Calculated properties

We ran r²SCAN+rVV10 on the (001) surface of CsNaO (P4/nmm) and found that its semilocal ionization energy is 1.63 eV and its E$_{vac}$ − E$_{CBM}$ (semilocal DFT) is -1.38 eV.

When tetragonal NaRbS (P4/nmm) is calculated with r²SCAN+rVV10, the formation energy per atom is -1.30 eV/atom.

When the (001) surface of HfGeO4 (I41/a) is calculated with r2SCAN meta-GGA, the VBM depth below vacuum is 7.88 eV.

We ran GGA-PBE on the orthorhombic Pt$_{2}$Ba$_{2}$Li(001) surface (Immm) and found that its surface energy γ is 0.42 J m-2.